Compound & Case & Theory & Remark & Result \\
\hline
amorphous 2:3:1 indium-gallium-zinc oxide & Ga atom (bonded to 4 O; 2.40 Å from the defect) at an O vacancy (charge +2; the missing O was bonded to 1 In, 2 Ga and 1 Zn; nearest metals In at 2.0 Å, Ga at 2.0 Å, Zn at 2.2 Å, Ga at 2.4 Å and Ga at 3.4 Å) & r²SCAN & such values missed their lab check; a learned potential made the glass; includes a lasting rearrangement of the glass; the sign means little, as η is near 1 & C_Q (e²qQ/h) of ⁷¹Ga -10.7 MHz; asymmetry parameter of the nuclear quadrupole interaction 0.99 \\
amorphous 1:4:1 indium-gallium-zinc oxide & Ga atom (bonded to 6 O; 3.63 Å from the defect) at interstitial H (charge +1; as a hydroxyl; nearest metals Ga at 2.3 Å, Zn at 2.4 Å, Zn at 2.4 Å, Ga at 2.7 Å and Ga at 3.0 Å) & r²SCAN & such values missed their lab check; a learned potential made the glass & C_Q (e²qQ/h) of ⁷¹Ga 8.2 MHz; asymmetry parameter of the nuclear quadrupole interaction 0.83 \\
a-InGaO (In:Ga = 1:2) & Ga atom (bonded to 5 O at 1.84 to 2.10 Å), defect-free, melt-quenched sample 4 & LAK on r2SCAN geometries & such values missed their lab check; a learned potential made the glass & C_Q (e²qQ/h) of ⁷¹Ga 17.1 MHz \\
a-GaZnO (Ga:Zn = 1:1) & Ga atom (bonded to 4 O; 3.06 Å from the defect) at interstitial H (charge -1; as H on metal; nearest metals Zn at 1.6 Å, Zn at 1.8 Å, Ga at 3.1 Å, Ga at 3.1 Å and Zn at 3.3 Å) & HSE06 on r2SCAN geometries & such values missed their lab check; a learned potential made the glass; usually not the lowest form at this charge & C_Q (e²qQ/h) of ⁷¹Ga -16.7 MHz \\
underdense amorphous InGaZnO4 of density 5.53 g/cm³ & Ga atom (bonded to 4 O; to 5 O without the defect; 2.46 Å from the defect) at an O vacancy with one H 4.3 Å away (charge +1; as H on metal; the missing O was bonded to 3 Ga and 1 Zn; the metals nearest to the vacant site are Ga at 2.1 Å, Zn at 2.2 Å, Ga at 2.4 Å, Ga at 2.5 Å and Ga at 3.1 Å) & HSE06 on r2SCAN geometries & such values missed their lab check; a learned potential made the glass; the structure isn't a minimum in HSE06 & C_Q (e²qQ/h) of ⁷¹Ga 12.9 MHz \\
amorphous In-Ga-Zn oxide (In:Ga:Zn = 1:2:1) & Ga atom (bonded to 5 O at 1.85 to 2.05 Å), defect-free, quenched sample 5 & LAK on r2SCAN geometries & such values missed their lab check; a learned potential made the glass & C_Q (e²qQ/h) of ⁷¹Ga -21.6 MHz \\
a-InGaO (In:Ga = 1:1) & Ga atom (bonded to 5 O; 3.27 Å from the defect) at an O vacancy holding two H (charge 0; as two H on metals; the missing O was bonded to 2 In and 2 Ga; nearest metals Ga at 2.2 Å, Ga at 2.2 Å, In at 2.3 Å, In at 2.8 Å and In at 3.4 Å) & HSE06 on r2SCAN geometries & such values missed their lab check; a learned potential made the glass & C_Q (e²qQ/h) of ⁷¹Ga 8.1 MHz \\
amorphous In-Ga-Zn oxide (In:Ga:Zn = 1:1:2) & Ga atom (bonded to 4 O at 1.82 to 1.88 Å), defect-free, quenched sample 7 & LAK on r2SCAN geometries & such values missed their lab check; a learned potential made the glass & C_Q (e²qQ/h) of ⁷¹Ga 18.0 MHz \\
amorphous 2:1:3 indium-gallium-zinc oxide & Ga atom (bonded to 4 O; 3.58 Å from the defect) at an O vacancy holding two H (charge 0; as two H on metals; the missing O was bonded to 1 Ga and 3 Zn; nearest metals Zn at 1.9 Å, Zn at 2.0 Å, Zn at 2.5 Å, Ga at 3.2 Å and Zn at 3.3 Å) & HSE06 on r2SCAN geometries & such values missed their lab check; a learned potential made the glass & C_Q (e²qQ/h) of ⁷¹Ga 14.7 MHz \\
amorphous In-Ga oxide (In:Ga = 1:5) & Ga atom (bonded to 4 O; 3.47 Å from the defect) at interstitial H (charge +1; as a hydroxyl; nearest metals Ga at 2.5 Å, Ga at 2.6 Å, In at 2.8 Å, Ga at 2.8 Å and In at 2.9 Å) & r²SCAN & such values missed their lab check; a learned potential made the glass & C_Q (e²qQ/h) of ⁷¹Ga -10.7 MHz; asymmetry parameter of the nuclear quadrupole interaction 0.40 \\
a-GaZnO (Ga:Zn = 1:5) & Ga atom (bonded to 4 O; 2.45 Å from the defect) at interstitial H (charge -1; as a hydroxyl; nearest metals Zn at 2.4 Å, Ga at 2.4 Å, Zn at 2.5 Å, Zn at 2.7 Å and Zn at 2.7 Å) & LAK on r2SCAN geometries & such values missed their lab check; a learned potential made the glass; metals trap two of the electrons, and in HSE06 such forms are almost never as stable as charge +1; includes a lasting rearrangement of the glass & C_Q (e²qQ/h) of ⁷¹Ga -20.1 MHz \\
a-GaZnO (Ga:Zn = 1:2) & Ga atom (bonded to 4 O; 3.60 Å from the defect) at an O vacancy with one H 2.4 Å away (charge -1; as H on metal; the missing O was bonded to 1 Ga and 3 Zn; the metals nearest to the vacant site are Zn at 1.6 Å, Ga at 1.8 Å, Zn at 2.0 Å, Zn at 2.5 Å and Zn at 3.5 Å) & LAK on r2SCAN geometries & such values missed their lab check; a learned potential made the glass; metals trap two of the electrons, and in HSE06 such forms are almost never as stable as charge +1 & C_Q (e²qQ/h) of ⁷¹Ga 12.5 MHz \\
a-GaZnO (Ga:Zn = 2:1) & Ga atom (bonded to 4 O; 3.85 Å from the defect) at an O vacancy (charge 0; the missing O was bonded to 3 Ga; nearest metals Ga at 1.3 Å, Ga at 1.8 Å, Ga at 2.9 Å, Zn at 3.4 Å and Ga at 3.5 Å) & HSE06 on r2SCAN geometries & such values missed their lab check; a learned potential made the glass; includes a lasting rearrangement of the glass & C_Q (e²qQ/h) of ⁷¹Ga 22.0 MHz \\
a-GaZnO (Ga:Zn = 5:1) & Ga atom (bonded to 4 O at 1.79 to 1.91 Å), defect-free, melt-quenched sample 6 & LAK on r2SCAN geometries & such values missed their lab check; a learned potential made the glass & C_Q (e²qQ/h) of ⁷¹Ga 14.4 MHz \\
amorphous 3:1:1 indium-gallium-zinc oxide & Ga atom (bonded to 4 O and 1 H; to 4 O without the defect; 1.79 Å from the defect) at interstitial H (charge -1; as H on metal; nearest metals Zn at 1.6 Å, Ga at 1.8 Å, In at 3.1 Å, In at 3.3 Å and In at 3.3 Å) & r²SCAN & such values missed their lab check; a learned potential made the glass; usually not the lowest form at this charge & C_Q (e²qQ/h) of ⁷¹Ga 15.5 MHz; asymmetry parameter of the nuclear quadrupole interaction 0.47 \\
Ga2O3 with an amorphous structure & Ga atom (bonded to 5 O at 1.90 to 2.10 Å), defect-free, melt-quenched sample 7 & LAK on r2SCAN geometries & such values missed their lab check; a learned potential made the glass & C_Q (e²qQ/h) of ⁷¹Ga 19.0 MHz \\
a-InGaO (In:Ga = 2:1) & Ga atom (bonded to 5 O; 3.88 Å from the defect) at an O vacancy (charge +2; the missing O was bonded to 4 In; nearest metals In at 2.2 Å, In at 2.4 Å, In at 2.6 Å, In at 2.7 Å and In at 3.5 Å) & HSE06 on r2SCAN geometries & such values missed their lab check; a learned potential made the glass & C_Q (e²qQ/h) of ⁷¹Ga 6.4 MHz \\
amorphous 10:1:1 indium-gallium-zinc oxide & Ga atom (bonded to 4 O; 3.89 Å from the defect) at an O vacancy (charge +2; the missing O was bonded to 4 In; nearest metals In at 2.1 Å, In at 2.4 Å, In at 2.4 Å, In at 2.7 Å and In at 3.6 Å) & HSE06 on r2SCAN geometries & such values missed their lab check; a learned potential made the glass & C_Q (e²qQ/h) of ⁷¹Ga -16.1 MHz \\
amorphous 2:1:2 indium-gallium-zinc oxide & Ga atom (bonded to 4 O; 3.36 Å from the defect) at interstitial H (charge -1; as H on metal; nearest metals Ga at 1.6 Å, Ga at 1.9 Å, Zn at 3.1 Å, In at 3.1 Å and Ga at 3.4 Å) & LAK on r2SCAN geometries & such values missed their lab check; a learned potential made the glass; usually not the lowest form at this charge; includes a lasting rearrangement of the glass & C_Q (e²qQ/h) of ⁷¹Ga -19.1 MHz \\
amorphous In-Ga-Zn oxide (In:Ga:Zn = 1:3:2) & Ga atom (bonded to 4 O; 3.82 Å from the defect) at an O vacancy with one H 3.6 Å away (charge -1; as H on metal; the missing O was bonded to 1 Ga and 3 Zn; the metals nearest to the vacant site are Zn at 1.2 Å, Ga at 1.6 Å, Zn at 2.4 Å, Ga at 3.0 Å and Ga at 3.5 Å) & LAK on r2SCAN geometries & such values missed their lab check; a learned potential made the glass; metals trap two of the electrons, and in HSE06 such forms are almost never as stable as charge +1; the sign means little, as η is near 1 & C_Q (e²qQ/h) of ⁷¹Ga -14.2 MHz \\
amorphous 5:1:6 indium-gallium-zinc oxide & Ga atom (bonded to 4 O; 3.74 Å from the defect) at an O vacancy holding one H (charge +1; as H on metal; the missing O was bonded to 4 Zn; nearest metals Zn at 1.9 Å, Zn at 1.9 Å, Zn at 1.9 Å, Zn at 2.2 Å and Ga at 3.4 Å) & LAK on r2SCAN geometries & such values missed their lab check; a learned potential made the glass & C_Q (e²qQ/h) of ⁷¹Ga -9.6 MHz \\
amorphous 3:2:1 indium-gallium-zinc oxide & Ga atom (bonded to 5 O; 3.69 Å from the defect) at interstitial H (charge -1; as a hydroxyl; nearest metals Ga at 2.4 Å, Ga at 2.5 Å, Zn at 2.5 Å, In at 2.7 Å and In at 2.7 Å) & LAK on r2SCAN geometries & such values missed their lab check; a learned potential made the glass; it may ionize in a larger cell; metals trap two of the electrons, and in HSE06 such forms are almost never as stable as charge +1 & C_Q (e²qQ/h) of ⁷¹Ga -5.2 MHz \\
amorphous 3:1:2 indium-gallium-zinc oxide & Ga atom (bonded to 4 O; 3.87 Å from the defect) at interstitial H (charge -1; as H on metal; nearest metals Zn at 1.6 Å, Zn at 1.8 Å, Zn at 3.0 Å, Zn at 3.6 Å and Ga at 3.7 Å) & HSE06 on r2SCAN geometries & such values missed their lab check; a learned potential made the glass; usually not the lowest form at this charge; includes a lasting rearrangement of the glass & C_Q (e²qQ/h) of ⁷¹Ga 19.8 MHz \\
a-InGaO (In:Ga = 3:1) & Ga atom (bonded to 5 O at 1.87 to 2.04 Å), defect-free, melt-quenched sample 7 & r2SCAN with semicore states & such values missed their lab check; a learned potential made the glass & C_Q (e²qQ/h) of ⁷¹Ga 23.6 MHz \\